Computed values

VMoS4 (P-6m2, No. 187) | r2SCAN+rVV10 | ρ: 4.26 g/cm^3 | decomposition energy (negative if stable): 6 meV atom⁻¹ | cohesive energy per atom: 4.89 eV atom⁻¹ | DOS at the Fermi level: 0.12 per eV per atom
Ba2Cu2O5 (Pbam, No. 55) | r2SCAN | ρ: 6.39 g/cm^3 | decomposition energy (negative if stable): 85 meV atom⁻¹ | cohesive energy per atom: 4.58 eV atom⁻¹ | DOS at the Fermi level: 0.26 per eV per atom
NaAuF2 (R-3m) | r2SCAN | ρ: 7.17 g/cm^3 | decomposition energy (negative if stable): 51 meV atom⁻¹ | cohesive energy per atom: 3.45 eV atom⁻¹
I-phase copper(I) tetrathiomolybdate | r2SCAN+rVV10 | ρ: 4.02 g/cm^3 | decomposition energy (negative if stable): 64 meV atom⁻¹ | cohesive energy per atom: 4.32 eV atom⁻¹
RuRh4Ga5 (C2/m, No. 12) | r2SCAN | ρ: 10.61 g/cm^3 | decomposition energy (negative if stable): -1 meV atom⁻¹ | cohesive energy per atom: 4.92 eV atom⁻¹ | DOS at the Fermi level: 0.19 per eV per atom
Y12Co6Pb (Im-3, No. 204) | r2SCAN | ρ: 5.84 g/cm^3 | decomposition energy (negative if stable): 11 meV atom⁻¹ | cohesive energy per atom: 4.42 eV atom⁻¹ | DOS at the Fermi level: 0.51 per eV per atom
KZnP (P63/mmc, No. 194) | PBE | ρ: 3.01 g/cm^3 | decomposition energy (negative if stable): -96 meV atom⁻¹ | cohesive energy per atom: 2.30 eV atom⁻¹
K3WN3 (Cmcm) | r2SCAN | ρ: 4.10 g/cm^3 | cohesive energy per atom: 4.14 eV atom⁻¹
Pa3As4 (I-43d, No. 220) | PBEsol | ρ: 10.90 g/cm^3 | DOS at the Fermi level: 1.65 per eV per atom
Gd6FeSb2 (P-62m) | PBE | ρ: 8.20 g/cm^3 | decomposition energy (negative if stable): 3 meV atom⁻¹ | cohesive energy per atom: 4.18 eV atom⁻¹ | DOS at the Fermi level: 1.28 per eV per atom
Ta3W2Si3C (P63/mcm, No. 193) | PBE | ρ: 13.13 g/cm^3 | cohesive energy per atom: 7.42 eV atom⁻¹ | DOS at the Fermi level: 0.53 per eV per atom
RhTe4 (Ccce, No. 68) | r2SCAN+rVV10 | ρ: 7.55 g/cm^3 | decomposition energy (negative if stable): 344 meV atom⁻¹ | cohesive energy per atom: 3.13 eV atom⁻¹ | DOS at the Fermi level: 0.75 per eV per atom
Cs2AgFeF6 (Fm-3m, No. 225) | r2SCAN+U | ρ: 5.22 g/cm^3 | decomposition energy (negative if stable): -31 meV atom⁻¹
Ca2Mn2AsCl5 (P-3m1, No. 164) | r2SCAN+U+rVV10 | ρ: 2.93 g/cm^3 | decomposition energy (negative if stable): -27 meV atom⁻¹
BaMgMnBi2 (P4/nmm) | r2SCAN | ρ: 6.73 g/cm^3 | decomposition energy (negative if stable): 18 meV atom⁻¹ | cohesive energy per atom: 2.96 eV atom⁻¹
Cu2Al2CrSe5 (C2, No. 5) | r2SCAN+rVV10 | ρ: 4.81 g/cm^3 | cohesive energy per atom: 3.95 eV atom⁻¹ | DOS at the Fermi level: 0.129 per eV per atom